Relaxed structures from a DFT study of an ordered monolayer of the thiol C18H38S (R-SH → RS* + ½ H2, R = octadecyl) on bare Cu(110)

They can include metastable forms, forms that only their symmetry keeps from distorting, and reference structures, such as a clean host or a free molecule. Many lattices were held, and may come from another functional. Learned potentials proposed many of the starting structures, and made any amorphous part.

A slab (18 C, 12 Cu, 37 H and 1 S atoms), relaxed in rev-vdW-DF2 with the first 4 atoms held:
68
Lattice="-2.5175 3.5603 0 -2.5175 -3.5603 0 0 0 48" pbc="T T F"
Cu -1.259 -1.78 1
Cu -1.259 1.78 1
Cu -2.518 0 2.259
Cu 0 0 2.259
Cu -3.773 -1.779 3.543
Cu -1.262 -1.779 3.557
Cu -2.516 0.026 4.849
Cu -2.518 3.538 4.854
Cu -3.723 -1.774 6.096
Cu -1.306 -1.779 6.131
Cu -2.526 0.098 7.406
Cu -2.531 3.469 7.422
S -2.229 1.774 8.936
H -2.053 -1.767 9.636
C -3.611 1.65 10.161
H -3.582 0.609 10.524
H -1.073 0.108 10.929
C -0.936 -0.922 11.308
H -2.423 2.585 11.705
H -2.953 -1.191 12.047
C -1.921 -1.212 12.443
H -1.76 -2.244 12.808
H -2.002 0.792 13.265
C -1.801 -0.238 13.615
H -0.754 -0.23 13.976
H -3.775 -0.58 14.429
C -2.726 -0.574 14.782
H -2.522 -1.607 15.125
H -2.809 1.419 15.624
C -2.593 0.388 15.962
H -1.54 0.401 16.303
H -4.551 0.023 16.806
C -3.496 0.037 17.143
H -3.277 -0.994 17.478
H -3.572 2.028 17.99
C -3.354 0.996 18.324
H -2.298 1.008 18.658
H -2.79 -2.925 19.179
C -4.25 0.643 19.509
H -4.034 -0.391 19.838
H -1.808 -0.932 20.374
C -1.582 -1.967 20.696
H -3.04 1.607 21.018
H -1.006 1.222 21.572
C -2.463 -2.334 21.889
H -4.759 0.187 22.202
H -2.526 -0.36 22.776
C -2.296 -1.398 23.084
H -1.233 -1.389 23.393
H -1.71 1.775 23.979
C -3.163 -1.777 24.284
H -2.933 -2.817 24.589
H -3.216 0.193 25.182
C -2.987 -0.847 25.484
H -1.921 -0.843 25.786
H -2.398 2.336 26.386
C -3.849 -1.232 26.685
H -1.11 1.282 26.973
H -3.885 0.722 27.621
C -3.657 -0.325 27.899
H -2.59 -0.33 28.193
H -0.544 -0.691 28.809
C -4.512 -0.733 29.098
H -1.793 1.768 29.341
H -1.977 -2.371 30.137
C -4.283 0.127 30.34
H -3.237 0.057 30.683
H -2.411 3.369 31.174

A slab (18 C, 12 Cu, 37 H and 1 S atoms), relaxed in rev-vdW-DF2 with the first 4 atoms held:
68
Lattice="-2.5175 3.5603 0 -2.5175 -3.5603 0 0 0 48" pbc="T T F"
Cu -1.259 -1.78 1
Cu -1.259 1.78 1
Cu -2.518 0 2.259
Cu 0 0 2.259
Cu -1.259 1.781 3.544
Cu -1.265 -1.78 3.558
Cu -2.524 0.024 4.85
Cu -2.526 3.538 4.855
Cu -3.735 -1.776 6.099
Cu -1.318 -1.78 6.133
Cu -2.546 0.095 7.406
Cu -2.552 3.468 7.422
S -2.296 1.772 8.94
H -2.132 -1.763 9.614
C -3.696 1.644 10.147
H -3.676 0.6 10.502
H -1.169 0.095 10.936
C -1.027 -0.938 11.305
H -2.513 2.57 11.701
H -3.043 -1.216 12.051
C -2.008 -1.241 12.441
H -1.845 -2.277 12.793
H -2.084 0.753 13.288
C -1.877 -0.281 13.623
H -0.826 -0.277 13.971
H -3.842 -0.622 14.466
C -2.786 -0.634 14.8
H -2.586 -1.675 15.117
H -2.84 1.34 15.691
C -2.622 0.299 15.999
H -1.561 0.299 16.316
H -4.562 -0.073 16.882
C -3.499 -0.074 17.193
H -3.28 -1.116 17.498
H -3.541 1.896 18.09
C -3.322 0.854 18.394
H -2.258 0.851 18.702
H -2.739 -3.076 19.288
C -4.192 0.481 19.593
H -3.972 -0.56 19.898
H -1.71 -1.108 20.486
C -4.008 1.411 20.791
H -2.943 1.408 21.094
H -0.904 1.044 21.691
C -2.356 -2.52 21.993
H -4.653 -0.001 22.298
H -2.388 -0.548 22.884
C -2.168 -1.589 23.189
H -3.62 1.968 23.49
H -1.58 1.602 24.092
C -3.031 -1.959 24.393
H -2.809 -3 24.699
H -3.069 0.013 25.287
C -2.845 -1.028 25.59
H -1.779 -1.029 25.89
H -2.256 2.166 26.496
C -3.707 -1.406 26.793
H -0.973 1.108 27.084
H -3.731 0.552 27.722
C -3.509 -0.496 28.004
H -2.441 -0.506 28.297
H -2.915 2.709 28.913
C -4.366 -0.894 29.205
H -1.65 1.609 29.456
H -1.824 -2.522 30.225
C -4.137 -0.024 30.439
H -3.092 -0.095 30.786
H -4.787 -0.33 31.275

A slab (18 C, 12 Cu, 37 H and 1 S atoms), relaxed in rev-vdW-DF2 with the first 4 atoms held:
68
Lattice="-2.5175 3.5603 0 -2.5175 -3.5603 0 0 0 48" pbc="T T F"
Cu -1.259 -1.78 1
Cu -1.259 1.78 1
Cu -2.518 0 2.259
Cu 0 0 2.259
Cu -1.263 -1.777 3.544
Cu -1.262 1.779 3.556
Cu -2.519 -3.558 4.851
Cu -2.529 0.005 4.854
Cu -1.269 -1.748 6.099
Cu -1.267 1.771 6.126
Cu -2.511 -0.006 7.41
Cu -0.03 -0.014 7.402
S -3.802 0.528 9.162
H -3.576 -1.767 9.945
C -3.841 -0.813 10.425
H -2.369 2.674 10.769
H -1.862 -0.491 11.21
C -2.904 -0.48 11.578
H -3.1 0.551 11.927
H -2.818 -2.476 12.434
C -3.06 -1.445 12.756
H -1.606 2.094 13.066
H -1.133 -1.063 13.674
C -2.203 -1.061 13.962
H -2.434 -0.015 14.245
H -2.13 -3.005 14.919
C -2.414 -1.966 15.174
H -3.495 -2 15.413
H -3.08 2.067 16.198
C -1.648 -1.509 16.415
H -1.924 -0.46 16.641
H -4.112 0.149 17.455
C -1.913 -2.368 17.649
H -3.006 -2.416 17.827
H -2.65 1.734 18.764
C -3.748 1.716 18.911
H -1.529 -0.788 19.066
H -3.733 -0.126 20.057
C -4.087 0.918 20.168
H -2.671 -2.706 20.266
C -3.511 1.526 21.445
H -2.406 1.559 21.377
H -1.322 -0.978 21.518
H -3.567 -0.258 22.678
C -3.926 0.789 22.717
H -2.514 -2.833 22.752
H -1.241 -1.047 24.006
C -3.427 1.456 23.998
H -2.319 1.487 23.996
H -2.504 -2.847 25.25
H -3.56 -0.279 25.29
C -3.916 0.771 25.273
H -1.306 -1.03 26.525
C -3.48 1.478 26.555
H -2.374 1.524 26.596
H -2.597 -2.795 27.774
C -4.009 0.812 27.825
H -3.665 -0.24 27.859
H -1.409 -0.981 29.07
C -3.594 1.523 29.112
H -2.488 1.558 29.173
H -2.738 -2.726 30.305
H -3.822 -0.188 30.41
C -4.152 0.867 30.374
H -1.576 -0.939 31.675
C -3.743 1.575 31.665
H -2.646 1.595 31.78
H -4.162 1.073 32.551

A slab (36 C, 30 Cu, 74 H and 2 S atoms), relaxed in rev-vdW-DF2 with the first 10 atoms held:
142
Lattice="-7.5525 7.1206 0 -2.5175 -3.5603 0 0 0 48" pbc="T T F"
Cu -3.776 -1.78 1
Cu -1.259 -1.78 1
Cu -6.294 1.78 1
Cu -3.776 1.78 1
Cu -6.294 5.34 1
Cu -5.035 0 2.259
Cu -2.518 0 2.259
Cu 0 0 2.259
Cu -7.553 3.56 2.259
Cu -5.035 3.56 2.259
Cu -3.777 -1.782 3.544
Cu -6.297 1.781 3.547
Cu -3.776 1.77 3.559
Cu -8.811 5.337 3.556
Cu -6.298 5.35 3.553
Cu -5.042 -0.022 4.837
Cu -2.514 0.009 4.849
Cu -5.04 3.556 4.812
Cu -7.558 3.566 4.86
Cu -7.55 7.119 4.858
Cu -3.727 -1.768 6.1
Cu -3.829 1.732 6.107
Cu -6.297 1.76 6.148
Cu -6.299 5.328 6.097
Cu -1.27 -1.741 6.162
Cu -5.061 3.564 7.291
Cu -5.093 -0.098 7.389
Cu -2.522 0.087 7.436
Cu -10.056 3.55 7.416
Cu -7.513 3.572 7.422
S -2.477 1.82 8.949
S -8.764 3.105 9.216
H -4.881 1.634 9.316
H -1.734 -1.678 9.665
C -4.017 1.826 9.977
H -4.36 3.964 10.082
C -9.015 4.579 10.297
H -3.914 0.958 10.651
H -0.949 0.426 10.807
C -4.216 3.109 10.773
H -8.043 4.807 10.766
H -6.336 2.807 11.108
C -2.543 -2.831 11.331
H -5.824 -0.234 11.363
H -3.079 -0.756 11.561
C -5.423 2.987 11.71
H -9.79 3.433 11.959
H -5.811 5.097 11.986
C -2.839 -1.619 12.213
H -5.292 2.087 12.344
H -2.387 1.436 12.607
C -5.63 4.203 12.614
H -1.931 -1.332 12.778
H -7.718 3.821 13.047
C -3.996 -1.856 13.181
H -4.697 4.406 13.175
H -4.51 0.229 13.448
C -6.781 4.017 13.604
H -1.255 0.822 13.813
H -7.171 6.118 13.957
C -4.295 -0.657 14.079
H -6.596 3.104 14.205
H -3.857 2.434 14.455
C -6.991 5.201 14.549
H -3.387 -0.397 14.658
C -2.945 2.672 15.037
H -9.078 4.796 14.958
H -6.059 5.39 15.116
H -5.951 1.196 15.342
C -8.15 4.998 15.527
H -2.739 1.773 15.652
H -1.004 -0.024 15.864
C -5.74 0.298 15.957
H -7.964 4.086 16.129
H -5.302 3.396 16.347
C -0.828 -0.937 16.465
H -4.825 0.539 16.532
H -2.92 -1.341 16.851
C -4.384 3.626 16.923
H -7.457 6.381 17.043
H -7.37 2.153 17.241
C -1.997 -1.137 17.429
H -4.178 2.723 17.531
H -2.412 0.963 17.751
C -7.165 1.25 17.851
H -1.819 -2.046 18.037
H -6.727 4.361 18.249
C -2.235 0.054 18.359
H -6.245 1.48 18.423
H -4.329 -0.346 18.742
C -5.806 4.585 18.821
H -1.314 0.256 18.938
H -8.776 3.116 19.14
C -3.406 -0.145 19.322
H -5.604 3.681 19.429
H -3.82 1.954 19.651
C -8.579 2.211 19.749
H -3.23 -1.057 19.927
H -8.145 5.336 20.143
C -3.643 1.042 20.255
H -7.658 2.434 20.323
H -5.736 0.64 20.639
C -7.223 5.553 20.718
H -2.722 1.242 20.835
H -2.631 -3.035 21.042
C -4.813 0.841 21.218
H -7.028 4.647 21.324
H -5.224 2.94 21.552
C -7.473 6.739 21.649
H -4.635 -0.071 21.822
H -2.007 -0.799 22.045
C -5.049 2.026 22.154
H -9.068 3.395 22.222
H -7.142 1.624 22.534
C -1.083 -0.596 22.619
H -4.127 2.223 22.734
H -4.018 -2.062 22.955
C -6.219 1.821 23.115
H -8.447 5.612 23.217
H -6.647 3.914 23.467
C -1.316 0.587 23.558
H -6.043 0.904 23.712
H -3.404 0.176 23.961
H -2.908 -2.77 24.13
C -6.457 2.998 24.061
H -8.541 2.579 24.449
C -2.479 0.387 24.531
H -5.534 3.2 24.636
H -2.899 2.484 24.825
C -7.619 2.772 25.029
H -2.292 -0.513 25.148
C -2.711 1.589 25.447
H -8.058 4.872 25.442
H -7.431 1.848 25.608
H -4.813 1.2 25.9
H -4.299 -1.757 26.006
C -7.852 3.937 25.99
C -3.866 1.4 26.43
H -6.966 4.115 26.622
H -8.708 3.744 26.656
H -3.679 0.549 27.105
H -4.014 2.296 27.054

A slab (36 C, 30 Cu, 74 H and 2 S atoms), relaxed in rev-vdW-DF2 with the first 10 atoms held:
142
Lattice="-7.5525 7.1206 0 -2.5175 -3.5603 0 0 0 48" pbc="T T F"
Cu -3.776 -1.78 1
Cu -1.259 -1.78 1
Cu -6.294 1.78 1
Cu -3.776 1.78 1
Cu -6.294 5.34 1
Cu -5.035 0 2.259
Cu -2.518 0 2.259
Cu 0 0 2.259
Cu -7.553 3.56 2.259
Cu -5.035 3.56 2.259
Cu -3.773 1.791 3.547
Cu -3.776 -1.775 3.551
Cu -6.294 1.783 3.556
Cu -8.809 5.327 3.556
Cu -6.297 5.337 3.552
Cu -2.509 0.006 4.82
Cu -5.037 3.553 4.841
Cu -7.556 7.106 4.841
Cu -5.024 0.035 4.852
Cu -7.565 3.547 4.871
Cu -1.274 -1.786 6.108
Cu -6.33 1.762 6.135
Cu -3.716 1.834 6.068
Cu -6.289 5.271 6.147
Cu -3.777 -1.744 6.163
Cu -2.504 0.025 7.318
Cu -0.047 -0.021 7.349
Cu -5.038 3.467 7.422
Cu -7.569 3.565 7.439
Cu -4.984 0.119 7.459
S -4.479 1.835 8.941
S -8.934 3.282 9.211
H -1.794 -1.449 9.413
H -6.74 1.594 9.784
C -1.748 -2.286 10.133
H -1.373 1.013 10.223
C -5.769 1.772 10.27
H -6.05 3.9 10.479
H -8.439 5.021 10.795
C -3.042 -2.42 10.924
H -5.513 0.883 10.873
C -5.825 3.03 11.126
H -3.421 -0.307 11.224
H -0.484 0.218 11.536
H -4.839 3.221 11.589
H -7.87 2.703 11.715
C -3.297 -1.22 11.838
H -2.901 2.009 12.12
C -6.902 2.908 12.209
H -2.403 -1.046 12.469
H -7.16 5.045 12.469
C -4.513 -1.414 12.744
H -6.693 2.024 12.842
C -7.041 4.143 13.1
H -4.872 0.68 13.168
H -1.876 1.202 13.312
H -9.15 3.872 13.478
C -4.731 -0.265 13.728
H -6.107 4.303 13.672
H -4.318 2.913 14.071
C -8.224 4.037 14.062
H -0.995 -0.96 14.345
H -3.812 -0.12 14.328
H -8.103 3.132 14.69
C -3.4 3.078 14.669
C -8.412 5.254 14.967
H -6.303 1.608 15.07
H -3.245 2.141 15.24
H -2.967 -2.185 15.335
C -6.146 0.673 15.643
H -7.487 5.428 15.551
C -2.044 -2.012 15.922
H -5.727 3.828 15.992
H -2.405 0.1 16.238
H -5.227 0.84 16.237
H -9.458 4.196 16.535
C -4.812 4.017 16.587
C -2.249 -0.813 16.847
H -7.74 2.55 16.941
H -4.349 -1.17 17.229
H -4.646 3.094 17.178
H -1.322 -0.63 17.426
C -7.576 1.63 17.535
C -3.424 -0.987 17.809
H -7.158 4.783 17.882
H -3.8 1.119 18.139
H -6.663 1.819 18.132
H -3.266 -1.901 18.414
C -6.245 4.98 18.477
C -3.638 0.204 18.743
H -9.178 3.517 18.809
H -5.735 -0.173 19.121
H -6.079 4.065 19.079
H -2.713 0.389 19.323
C -9.012 2.603 19.412
C -4.812 0.018 19.703
H -1.041 -1.356 19.767
H -5.206 2.12 20.032
H -8.098 2.8 20.006
H -4.648 -0.896 20.308
C -7.678 5.963 20.358
C -5.039 1.207 20.637
H -3.055 -2.619 20.682
H -7.135 0.816 21.009
H -7.512 5.05 20.965
H -4.117 1.399 21.219
C -0.366 0.03 21.289
C -6.215 1.013 21.594
H -2.463 -0.367 21.669
H -6.632 3.111 21.919
H -9.517 3.79 21.873
C -1.54 -0.165 22.248
H -6.046 0.101 22.2
C -6.454 2.201 22.526
H -4.483 -1.629 22.565
H -1.366 -1.074 22.857
H -6.023 5.336 22.903
H -5.533 2.405 23.106
C -1.77 1.028 23.175
C -7.626 1.995 23.486
H -3.851 0.614 23.61
H -3.356 -2.319 23.732
H -8.079 4.089 23.791
H -7.441 1.093 24.102
C -2.917 0.829 24.165
C -7.887 3.187 24.406
H -3.321 2.928 24.474
H -2.719 -0.072 24.779
H -7.45 6.302 24.774
H -6.973 3.411 24.989
C -3.139 2.027 25.089
C -9.06 2.969 25.362
H -5.245 1.655 25.54
H -4.726 -1.331 25.649
H -1.987 -2.048 25.701
H -6.347 5.628 25.974
C -4.295 1.838 26.071
C -9.331 4.158 26.283
H -4.117 0.975 26.734
H -4.432 2.727 26.707
H -2.647 -3.148 26.936
H -8.463 4.37 26.928

A slab (36 C, 30 Cu, 74 H and 2 S atoms), relaxed in rev-vdW-DF2 with the first 10 atoms held:
142
Lattice="-7.5525 7.1206 0 -2.5175 -3.5603 0 0 0 48" pbc="T T F"
Cu -3.776 -1.78 1
Cu -1.259 -1.78 1
Cu -6.294 1.78 1
Cu -3.776 1.78 1
Cu -6.294 5.34 1
Cu -5.035 0 2.259
Cu -2.518 0 2.259
Cu 0 0 2.259
Cu -7.553 3.56 2.259
Cu -5.035 3.56 2.259
Cu -3.772 1.791 3.547
Cu -3.774 -1.775 3.551
Cu -6.293 1.782 3.555
Cu -8.807 5.327 3.555
Cu -6.295 5.337 3.552
Cu -5.021 0.035 4.849
Cu -2.505 0.006 4.82
Cu -5.036 3.551 4.841
Cu -7.553 7.106 4.839
Cu -7.562 3.545 4.869
Cu -1.272 -1.787 6.106
Cu -6.326 1.759 6.134
Cu -3.712 1.834 6.067
Cu -6.285 5.269 6.144
Cu -3.772 -1.745 6.162
Cu -2.501 0.025 7.317
Cu -0.044 -0.025 7.343
Cu -5.032 3.461 7.424
Cu -7.563 3.564 7.435
Cu -4.979 0.117 7.455
S -4.483 1.825 8.944
S -8.931 3.26 9.199
H -1.794 -1.474 9.411
H -6.747 1.566 9.776
C -1.747 -2.313 10.127
H -1.37 0.976 10.215
C -5.78 1.749 10.267
H -6.073 3.874 10.482
H -8.439 4.993 10.79
C -3.041 -2.453 10.917
H -5.52 0.86 10.867
C -5.843 3.004 11.127
H -3.428 -0.342 11.213
H -0.479 0.185 11.529
H -4.859 3.199 11.591
H -7.888 2.667 11.718
C -3.3 -1.254 11.829
H -2.904 1.971 12.108
C -6.919 2.874 12.21
H -2.408 -1.076 12.46
H -7.188 5.01 12.474
C -4.517 -1.451 12.733
H -6.706 1.99 12.84
C -7.061 4.108 13.104
H -4.879 0.64 13.161
H -1.879 1.164 13.299
H -9.167 3.823 13.492
C -4.737 -0.305 13.719
H -6.125 4.272 13.671
H -4.323 2.869 14.058
C -8.239 3.996 14.072
H -3.818 -0.161 14.32
H -1.022 -1.002 14.352
C -3.406 3.033 14.657
H -8.109 3.093 14.7
C -8.432 5.213 14.975
H -6.311 1.562 15.063
H -3.251 2.095 15.227
H -2.985 -2.237 15.349
C -6.154 0.626 15.633
H -7.507 5.394 15.557
C -2.062 -2.057 15.933
H -5.734 3.779 15.982
H -2.433 0.055 16.245
H -5.235 0.791 16.229
H -9.469 4.154 16.548
C -4.819 3.967 16.576
C -2.273 -0.856 16.855
H -7.741 2.501 16.933
H -4.371 -1.224 17.237
H -4.653 3.044 17.166
H -1.348 -0.668 17.434
C -7.582 1.579 17.526
C -3.447 -1.035 17.818
H -7.165 4.741 17.869
H -3.836 1.07 18.145
H -6.669 1.763 18.124
H -3.285 -1.947 18.424
C -6.252 4.933 18.465
C -3.67 0.156 18.75
H -9.173 3.471 18.8
H -5.766 -0.229 19.126
H -6.091 4.016 19.066
H -2.747 0.347 19.331
C -6.496 6.115 19.402
C -4.845 -0.035 19.709
H -1.045 -1.395 19.752
H -5.242 2.066 20.039
H -8.1 2.745 19.998
H -4.678 -0.949 20.313
C -7.682 5.918 20.345
C -5.077 1.152 20.643
H -3.047 -2.662 20.674
H -4.656 4.32 21.008
H -7.521 5.004 20.95
H -4.157 1.344 21.229
C -0.368 -0.016 21.278
H -2.467 -0.404 21.645
C -6.256 0.956 21.596
H -6.677 3.052 21.925
H -9.52 3.736 21.867
C -1.547 -0.209 22.23
H -6.088 0.043 22.2
C -6.498 2.142 22.53
H -4.482 -1.673 22.556
H -1.38 -1.122 22.835
H -6.067 5.273 22.905
H -5.578 2.347 23.11
C -1.778 0.98 23.162
C -7.67 1.932 23.489
H -3.862 0.566 23.577
H -3.367 -2.375 23.728
H -8.127 4.024 23.801
C -2.934 0.778 24.142
H -4.966 4.589 24.102
C -7.934 3.121 24.413
H -3.343 2.875 24.453
H -2.741 -0.125 24.753
H -7.497 6.232 24.779
H -7.021 3.343 24.997
C -3.162 1.973 25.067
C -9.106 2.896 25.368
H -5.268 1.593 25.508
H -4.751 -1.384 25.631
H -2.036 -2.124 25.72
C -4.321 1.78 26.044
H -6.392 5.552 25.974
C -9.377 4.08 26.296
H -4.143 0.918 26.708
H -4.464 2.669 26.679
H -8.507 4.29 26.94
H -2.69 -3.231 26.95

A slab (18 C, 18 Cu, 37 H and 1 S atoms), relaxed in rev-vdW-DF2 with the first 6 atoms held:
74
Lattice="-5.035 3.5603 0 -2.5175 -3.5603 0 0 0 48" pbc="T T F"
Cu -3.776 -1.78 1
Cu -1.259 -1.78 1
Cu -3.776 1.78 1
Cu -5.035 0 2.259
Cu -2.518 0 2.259
Cu 0 0 2.259
Cu -3.776 -1.775 3.551
Cu -1.261 -1.78 3.554
Cu -3.775 1.776 3.562
Cu -5.045 -0.004 4.843
Cu -2.511 0.012 4.848
Cu -5.034 3.556 4.829
Cu -3.731 -1.743 6.086
Cu -3.822 1.736 6.124
Cu -1.258 -1.774 6.189
Cu -2.528 -3.538 7.318
Cu -5.082 -0.104 7.41
Cu -2.499 0.071 7.443
S -4.922 -1.774 8.958
H -4.779 1.4 9.32
H -6.998 0.267 9.846
C -3.953 1.735 9.972
C -6.822 -0.501 10.631
H -3.78 0.946 10.725
H -1.371 -0.947 10.869
H -5.969 -0.137 11.234
H -3.612 -2.112 11.506
C -0.52 -0.633 11.504
C -3.408 -2.909 12.246
H -5.4 2.113 12.24
H -2.955 0.092 12.575
H -2.541 -2.563 12.842
H -5.26 -1.018 13.14
C -2.1 0.476 13.164
H -1.88 -0.31 13.914
C -2.518 1.756 13.887
H -4.58 1.184 14.212
H -4.182 -1.421 14.478
H -6.903 0.071 14.778
C -3.728 1.57 14.803
C -4.153 2.847 15.526
H -3.501 0.785 15.552
H -1.174 -1.3 15.862
H -5.817 -0.323 16.113
H -3.507 -2.408 16.415
C -5.357 2.656 16.448
C -0.752 0.374 17.167
H -5.121 1.876 17.2
H -2.806 -0.214 17.51
H -2.416 -2.79 17.749
H -5.135 -1.32 18.059
C -1.952 0.182 18.092
H -1.714 -0.596 18.844
C -2.38 1.462 18.811
H -4.437 0.879 19.156
H -4.043 -1.704 19.393
H -6.762 -0.23 19.711
C -3.58 1.271 19.738
H -3.342 0.49 20.486
C -4.002 2.55 20.46
H -6.057 1.975 20.816
H -5.661 -0.616 21.036
H -3.311 -2.69 21.378
C -5.197 2.361 21.395
C -0.575 0.079 22.124
H -4.958 1.576 22.14
H -2.636 -0.487 22.436
H -2.239 -3.107 22.72
H -4.967 -1.578 23.021
C -1.791 -0.1 23.034
C -2.217 1.184 23.746
H -1.57 -0.883 23.784
H -3.935 -2.002 24.405
H -3.115 1.023 24.364

A slab (18 C, 18 Cu, 37 H and 1 S atoms), relaxed in rev-vdW-DF2 with the first 6 atoms held:
74
Lattice="-5.035 3.5603 0 -2.5175 -3.5603 0 0 0 48" pbc="T T F"
Cu -3.776 -1.78 1
Cu -1.259 -1.78 1
Cu -3.776 1.78 1
Cu -5.035 0 2.259
Cu -2.518 0 2.259
Cu 0 0 2.259
Cu -1.26 -1.778 3.548
Cu -3.775 -1.785 3.556
Cu -3.778 1.78 3.554
Cu -5.031 -0.005 4.821
Cu -0.003 -0.003 4.849
Cu -2.514 0.002 4.855
Cu -3.77 -1.776 6.14
Cu -6.301 1.765 6.101
Cu -3.774 1.777 6.14
Cu -5.034 -0.001 7.318
Cu -7.525 -0.008 7.411
Cu -2.547 0.037 7.432
S -1.258 -0.583 9.155
H -4.686 -1.144 9.752
H -2.686 -2.426 10.439
C -1.157 0.655 10.513
C -4.761 -1.844 10.61
H -3.25 1.261 10.553
H -1.167 0.039 11.43
H -5.562 0.77 11.433
C -4.582 -1.098 11.935
H -3.564 -0.662 11.97
H -6.624 -0.44 12.167
C -5.608 -0.007 12.221
H -4.615 -1.837 12.762
H -1.377 -1.066 13.198
C -5.394 0.627 13.596
H -4.377 1.065 13.643
H -2.404 -2.303 13.928
C -1.387 -1.866 13.963
H -5.411 -0.172 14.366
H -2.104 0.647 14.922
C -1.145 -1.247 15.339
H -5.151 2.723 15.381
H -3.172 -0.553 15.658
C -2.143 -0.146 15.696
H -6.219 1.518 16.11
H -5.358 -1.182 16.645
H -3.378 -2.679 17.105
C -1.892 0.479 17.068
H -3.914 1.186 17.387
C -2.883 1.588 17.422
H -1.936 -0.313 17.843
H -6.089 0.557 18.374
C -5.144 -1.346 18.792
H -4.112 -0.945 18.826
C -6.132 -0.235 19.149
H -4.647 2.925 19.114
H -2.668 1.424 19.568
H -1.775 -1.263 20.119
C -5.874 0.387 20.521
H -4.84 0.785 20.554
H -2.856 -2.457 20.847
C -1.822 -2.061 20.886
H -5.916 -0.406 21.293
H -2.473 0.473 21.884
C -1.561 -1.453 22.264
H -5.56 2.496 22.302
H -3.573 -0.719 22.585
C -2.535 -0.336 22.638
H -1.611 -2.253 23.03
H -3.188 2.202 23.662
C -2.28 0.25 24.028
H -1.24 0.622 24.078
H -4.292 1.015 24.392
C -3.25 1.375 24.39
H -2.352 -0.559 24.78
H -3.036 1.792 25.387

A slab (18 C, 18 Cu, 37 H and 1 S atoms), relaxed in rev-vdW-DF2 with the first 6 atoms held:
74
Lattice="-5.035 3.5603 0 -2.5175 -3.5603 0 0 0 48" pbc="T T F"
Cu -3.776 -1.78 1
Cu -1.259 -1.78 1
Cu -3.776 1.78 1
Cu -5.035 0 2.259
Cu -2.518 0 2.259
Cu 0 0 2.259
Cu -1.26 -1.777 3.547
Cu -3.774 -1.785 3.558
Cu -3.777 1.78 3.556
Cu -5.031 -0.006 4.821
Cu -5.039 3.554 4.849
Cu -2.513 0.001 4.857
Cu -3.768 -1.779 6.143
Cu -6.302 1.758 6.099
Cu -3.771 1.773 6.141
Cu -5.033 -0.003 7.318
Cu -2.542 0.039 7.439
Cu -5.009 3.541 7.413
S -1.259 -0.613 9.155
H -4.677 -1.199 9.836
H -2.656 -2.488 10.456
C -1.127 0.592 10.543
H -3.218 1.189 10.643
C -4.73 -1.911 10.685
H -1.115 -0.048 11.444
H -5.509 0.695 11.529
C -4.529 -1.178 12.017
H -3.507 -0.751 12.043
H -6.562 -0.504 12.299
C -5.541 -0.078 12.323
H -4.559 -1.924 12.838
H -1.235 -1.107 13.306
C -5.289 0.562 13.69
H -4.264 0.982 13.714
H -2.282 -2.323 14.045
C -6.29 1.651 14.07
H -5.306 -0.231 14.466
H -1.913 0.619 15.045
C -0.987 -1.296 15.444
H -4.986 2.657 15.475
H -2.999 -0.567 15.778
C -1.962 -0.179 15.813
H -6.066 1.468 16.214
H -5.115 -1.202 16.774
H -3.173 -2.749 17.226
C -1.696 0.434 17.188
H -3.701 1.187 17.505
C -2.661 1.564 17.545
H -1.758 -0.36 17.959
H -5.82 0.538 18.504
C -4.914 -1.383 18.92
H -3.874 -1.006 18.961
H -4.402 2.927 19.24
C -5.88 -0.254 19.277
H -2.46 1.383 19.691
H -1.479 -1.274 20.243
C -5.613 0.362 20.65
H -4.573 0.741 20.687
H -2.584 -2.449 20.967
C -1.544 -2.071 21.011
H -5.672 -0.431 21.422
H -2.141 0.481 21.99
C -1.281 -1.464 22.388
H -5.272 2.462 22.435
H -3.279 -0.682 22.678
C -2.233 -0.324 22.746
H -6.392 1.302 23.157
H -5.35 -1.323 23.749
C -1.989 0.262 24.137
H -0.94 0.606 24.206
H -3.986 1.083 24.452
C -2.935 1.414 24.476
H -2.095 -0.541 24.891
H -2.733 1.826 25.477
